Calculated properties

Crystal; Symmetry; Case; Method; Remark; Result
monoclinic HfO2, space group P21/c, doped with lanthanum (6.25% of cation sites) and containing 1.56% compensating oxygen vacancies; -; stress-free, Hf30La2O63 SQS supercell, one configuration; r2SCAN+rVV10; -; "mean Born effective charge of La 4.30 e; mean Born effective charge of Hf 5.12 e; mean Born effective charge of O -2.57 e"
the gas-phase dissociative ionization e⁻ + GaCl(NMe2) → GaCl⁺ + NMe2 + 2 e⁻; -; -; CCSD(T)//ωB97X-D3(BJ); not checked against measurements; thermochemical threshold energy at 0 K 10.84 eV
β-phase Si3N4 (0001) surface with areal densities of 6.0 NH2/nm² and 6.0 NH/nm²; -; band of the umbrella of CH3 bonded to N (3 modes per cell) at the reacting site after the step N-H* + Hf(NEtMe)4 → N-Hf(NEtMe)3* + HNEtMe, cell covering 1.5 square nanometres; DFT-PBEsol; "such values missed their lab check in r2SCAN+rVV10; the product may have lower forms"; harmonic wavenumber (intensity-weighted mean) 1368 cm-1
orthorhombic antipolar ZrO2 (space group No. 61, Pbca) containing titanium on 25% of its cation sites; -; stress-free, Zr24Ti8O64 SQS supercell, one configuration; r2SCAN+rVV10; not checked against measurements; "shortest edge of the pseudocubic cell 4.946 Å; middle edge of the pseudocubic cell 5.015 Å; longest edge of the pseudocubic cell 5.187 Å"
clean copper (111) surface; -; "reaction HfCpCl3 → HfCl3* + C5H5* (HfCpCl3 = trichloro(cyclopentadienyl)hafnium) at a full inhibitor layer of butanethiol (bound by BuSH → C4H9S* + ½ H2; 6.1 per nm²), supercell area 1.48 nm², p_gas = 10 Pa"; transition-state theory on r2SCAN+rVV10; "not checked against measurements; a surface atom is drawn up, over an unknown barrier; from a constrained structure, not a true saddle; its electronic state is in doubt; with estimated vibrations"; "log10 of the prefactor of the reaction from the adsorbed state in s⁻¹ (250 °C) 12.7; log10 of the rate constant of the reaction from the adsorbed state in s⁻¹ (250 °C) -32.8"
gaseous CF; -; name: carbon monofluoride; ωB97M-V//ωB97X-D3(BJ); -; "adiabatic ionization energy 9.10 eV; adiabatic electron affinity 0.45 eV"
m-HfO2 (011) slab in vacuum (P21/c, 8 cation layers); -; NH3 coverage of 1 per 37 Å² on each side; LDA on r2SCAN+rVV10 geometries; not checked against measurements; "surface energy (mean of both faces, relative to the crystal and free NH3 at 0 K) 0.96 J/m²; energy relative to the bulk monoclinic (P21/c) phase and free NH3 at 0 K 280.3 meV per cation; energy change from the bare film (per NH3 taken up, negative if favorable) -2.021 eV"
gas-phase dissociative electron attachment e⁻ + Ru(C2Me2)(CO)3 → Ru(C2Me2)(CO)2⁻ + CO; -; C2Me2: 2-butyne; B2GP-PLYP-D3(BJ)//ωB97X-D3(BJ); not checked against measurements; thermochemical threshold energy at 0 K 0.27 eV
ZnGaInO4; P2/m, #10; oxygen–zinc divacancy, ordered-cation model, O site with local environment Ga×2, Zn×2, mean 1.99 Å, N↑ − N↓ equivalent to 1 μB at q = +1 and 0 μB at q = 0; hybrid DFT (HSE06); "one charge is never the lowest (negative U); the carrier changes its orbital on the way; such barriers missed their lab check, and real ones can be far lower"; "classical capture barrier from the configuration-coordinate curves (electron capture at charge +1) 0.38 eV; Marcus capture barrier (electron capture at charge +1) 0.67 eV; Marcus capture barrier (hole capture at charge 0) 0.03 eV"
a (001) superlattice of rock-salt MgO and BeO; -; 5 and 1 cation planes in turn, stress-free, space group Pmc21, pseudocubic axes a ≤ b, single domain at 0 K and fixed strain; DFT (LDA); "not checked against measurements; functionals give different space groups; r2SCAN+rVV10 misses the rise in permittivity seen in real (Be,Mg)O films"; "mean static permittivity 12.5; static permittivity normal to the layers 18.1; static permittivity along a 9.61; static permittivity along b 9.74; static permittivity along c 18.1"
B3 AlSb; -; oxygen interstitial; r2SCAN+rVV10 with HSE06 band edges; "a lower state may be missing; spin-orbit coupling matters here, and is left out"; "transition level above valence band (0/-2) 0.66 eV; transition level below conduction band (0/-2) 1.09 eV"
reaction Ru(cymene)(tmm)(g) + 14 HCOOH(g) → Ru(s) + 28 CO(g) + 24 H2(g); -; cymene: p-cymene, tmm: trimethylenemethane; RPBE//rev-vdW-DF2; this method missed its lab check, putting depositions too far uphill; "electronic reaction energy 29.82 eV; reaction free energy with each gas at 1 bar (200 °C) -0.85 eV; reaction free energy with each gas at 1 bar (300 °C) -5.95 eV; reaction free energy with each gas at 1 bar (400 °C) -11.09 eV"
amorphous TiO2 with 4.1 OH per nm²; -; "tetrakis(dimethylamido)hafnium adsorbed on a full inhibitor layer of aniline (bound by aniline + OH* → C6H6N* + H2O; 2.7 per nm²), 1.46 nm² cell"; transition-state theory on optB88-vdW//r2SCAN+rVV10; "not checked against measurements; one patch of a glass that a learned potential made; with estimated vibrations"; "Arrhenius activation energy of molecular desorption (250 °C) 2.40 eV; log10 of the rate constant of molecular desorption in s⁻¹ (150 °C) -5.0; log10 of the rate constant of molecular desorption in s⁻¹ (250 °C) 0.5; log10 of the rate constant of molecular desorption in s⁻¹ (350 °C) 4.2"
CdTe; F-43m, #216; intrinsic SF on (111), biaxially stretched by 2% in the plane, recurring with a period of 52 Å; TASK on r2SCAN geometries; "not checked against measurements; a shift away from the gap comes only from the repetition"; "calculated band gap narrowing -0.013 eV; valence band edge relative to the perfect crystal's -0.005 eV; conduction band edge relative to the perfect crystal's 0.008 eV"
an O vacancy near the interface of amorphous HfO2 on amorphous InGa3Zn2O8; -; 2.5 Å into the amorphous InGa3Zn2O8 from interface 1, at a site bonded to 2 Ga + 1 In, Fermi level at the VBM of amorphous InGa3Zn2O8, against O2 molecules; HISS; "one site in one model; not converged with the cell's size; not checked against measurements"; formation energy (charge +1) 0.59 eV
amorphous Al2O3 with 7.2×10¹⁴ OH/cm²; -; "reaction [C4H10O3Si]H* + MoCl5 → [C4H10O3Si]MoCl4* + HCl at a full inhibitor layer of butyltrihydroxysilane (bound by Si(nBu)(OH)3 + OH* → SiC4H11O3* + H2O; 3.6 per nm²), less one molecule per cell,, supercell area 1.11 nm², p_gas = 10 Pa"; transition-state theory on rev-vdW-DF2//r2SCAN+rVV10; "not checked against measurements; one patch of a glass that a learned potential made; the reference layer relaxed to a lower form; the slab has a lower form; with estimated vibrations"; "log10 of the net rate per site in s⁻¹, ignoring competing reactions (250 °C) 2.2; log10 of the net rate per site in s⁻¹, ignoring competing reactions (400 °C) 1.7; log10 of the net rate per site in s⁻¹, ignoring competing reactions (550 °C) 1.4"
MoP; P-6m2; free-standing 3.02 nm thick (0001) film, 19 atomic layers, both faces P-terminated, 300 K, current along [1-100]; RPBE on rescaled r2SCAN geometries; not checked against measurements; "ballistic conductance per width 21.4 G₀/nm; ballistic conductance per cross-sectional area 0.546 ×10¹⁵ S/m²; ratio to the bulk's ballistic conductance per area 0.914; ratio to the bulk's conductivity (at the same constant relaxation time) 0.685"
P21/c monoclinic phase of HfO2 with Sc dopants on 3.12% of cation sites and Nb co-dopants on 3.12%; -; stress-free, Hf30ScNbO64 SQS supercell, one configuration; DFT-PBEsol; not checked against measurements; "shortest edge of the pseudocubic cell 5.092 Å; middle edge of the pseudocubic cell 5.170 Å; longest edge of the pseudocubic cell 5.267 Å"
the Wulff shape of monoclinic (P21/c) ZrO2; -; with water at a chemical potential of -1.5 eV from a free molecule's energy at 0 K, built from the faces (-101), (-111), (001), (010), (011), (100), (101), (110), (111); r2SCAN+rVV10; not checked against measurements; "area share of the (-111) faces 32 %; area share of the (111) faces 23 %; area share of the (001) faces 11 %; area share of the (100) faces 6 %; area share of the (010) faces 6 %; area share of the (-101) faces 3 %"
WO2(OH)2(H2O)2 + C2H4O3 = WO(C2H2O3)(OH)2(H2O) + 2 H2O (aqueous); -; ligand, in any protonation state: glycolate; ωB97M-V/SMD//B3LYP-D4 with 12 explicit outer waters; not checked against measurements, and ωB97M-V/SMD's mean absolute error on binding constants is 1.8 log units; "log10 of the equilibrium constant at 25 °C 5.9; standard Gibbs energy of reaction at 25 °C -33.8 kJ/mol"
Si(111) with one Si-Cl bond per outermost atom, of which 5.2 per nm² are converted to Si-F; -; recoil ejection of F from the surface, F atom 0.45 Å below the topmost atom, with 1 F-Si bond to the surface, 6.719 eV recoil along the outward surface normal, 1.15 nm² cell, 0 K, single trajectory; r2SCAN molecular dynamics; -; "gain in potential energy (at 6.86 fs) 1.74 eV; gain in potential energy (at 15.32 fs) 3.50 eV; gain in potential energy (at 24.36 fs) 4.57 eV; gain in potential energy (at 38.51 fs) 5.41 eV; gain in potential energy (at 56.6 fs) 5.85 eV"
amorphous Si2N2O with 1.7 NH2, 3.4 OH and 3.4 NH per nm²; -; reaction N-H* + HfCp(NMe2)3 → N-Hf(C5H5)(NMe2)2* + HNMe2 (HfCp(NMe2)3 = (cyclopentadienyl)tris(dimethylamido)hafnium), 1.18 nm² cell; ωB97M-V//r2SCAN+rVV10; "not checked against measurements; its edge-sharing tetrahedra may be unusually reactive; one patch of a glass that a learned potential made; the slab has a lower form"; "reaction energy (from the separated reactants to the adsorbed products) -1.31 eV; reaction energy (from the separated reactants to the separated products) -0.98 eV; desorption energy of the gaseous product 0.33 eV"
gas-phase dissociative electron attachment e⁻ + Co(MeCp)H → Co(MeCp) + H⁻; -; -; B2GP-PLYP-D3(BJ)//ωB97X-D3(BJ); not checked against measurements; thermochemical threshold energy at 0 K 2.16 eV
cubic Sc2O3; Ia-3, #206; magnesium incorporated on the scandium sublattice, charge -1, on the Sc site with 6 O at 2.12 Å, atom: O with 3 Sc at 2.05 to 2.13 Å and 1 Mg at 2.13 Å, 2.1 Å from the defect; HSE06 ΔSCF on r2SCAN geometries; such values missed their lab check; core-level O 1s binding-energy shift (relative to the perfect crystal) -0.54 eV
La2O3; P-3m1, #164; A-type structure, in shear on (0001) along [-12-10], other stresses relaxed; DFT (r2SCAN); the indices depend on the axes' setting, which may be turned 180° about c from the usual one; strain normal to the plane (at 21% shear strain) 5.7 %
α-cristobalite SiO2(101) with 4.9 single silanols per nm²; -; Zr atom (bonded to 4 F, and to 2 O of the surface) of intact adsorbed ZrF4, coverage 0.61 per nm²; HSE06 ΔSCF on r2SCAN+rVV10 geometries; "not checked against measurements; less sure for a transition metal in a compound"; core-level Zr 3d5/2 binding-energy shift (relative to Zr bonded to 4 F in gaseous ZrF4) -1.42 eV
bilayer of WSSe (Se-W-S from the bottom) on MoSSe (Se-Mo-S from the bottom) in AbA BcB stacking; -; sites labeled bottom to top, uppercase for anions and lowercase for cations, strained to the same lattice parameter; DFT (LDA); not checked against measurements; "valence band maximum relative to the vacuum above -5.957 eV; conduction band minimum relative to the vacuum above -5.161 eV"
reactant complex of the gas-phase abstraction Ni(dmap)2 + H → Ni(CH3N(CH3)CH2CH(CH2)O)(dmap) + H2; -; "doublet; dmap: 1-dimethylamino-2-propoxide"; PBE0-D3(BJ)//ωB97X-D3(BJ); not checked against measurements; enthalpy at 298 K relative to the separated reactants -78.8 kJ/mol
an isolated pair of neutral B and Tc atoms; -; lowest electronic state found, relative to the separate atoms; scalar-relativistic r2SCAN; "not checked against measurements; r2SCAN's free Tc atom has a configuration that isn't the lowest in CCSD(T)"; "interaction energy (0.7 Å apart) 156.8 eV; interaction energy (0.8 Å apart) 92.01 eV; interaction energy (0.9 Å apart) 53.65 eV; interaction energy (1 Å apart) 30.52 eV; interaction energy (1.1 Å apart) 16.10 eV; interaction energy (1.2 Å apart) 7.302 eV"
reaction Mo(CH2CHCH2)Cp(CO)2(g) + 3 CH3OH(g) → Mo(s) + 8/3 CH3CHCH2(g) + 3 HCHO(g) + 2 CO(g); -; -; r2SCAN+rVV10//rev-vdW-DF2; this method missed its lab check, putting depositions too far uphill; "electronic reaction energy 4.48 eV; reaction free energy with each gas at 1 bar (200 °C) 1.13 eV; reaction free energy with each gas at 1 bar (300 °C) 0.52 eV; reaction free energy with each gas at 1 bar (400 °C) -0.07 eV"
WC; P-6m2, #187; vacancy-mediated lithium diffusion, on the W sublattice, in a pair with one W vacancy; RPBE on r2SCAN geometries; the same calculation in r2SCAN missed its lab check; activation energy of diffusion at a fixed vacancy concentration 2.31 eV
indium zinc oxide (amorphous, 1 In per 1 Zn); -; "O atom (bonded to 2 In and 2 Zn; 3.81 Å from the defect) at an O vacancy holding one H (charge -1; as H on metal; the missing O was bonded to 2 In and 1 Zn; nearest metals In at 1.9 Å, Zn at 2.1 Å, In at 2.2 Å, In at 3.2 Å and Zn at 3.6 Å)"; DFT (r2SCAN); "such values missed their lab check; a learned potential made the glass; the structure isn't a minimum in HSE06; it may ionize in a larger cell; metals trap two of the electrons, and in HSE06 such forms are almost never as stable as charge +1"; "quadrupole coupling C_Q of ¹⁷O -1.52 MHz; field-gradient asymmetry η 0.67"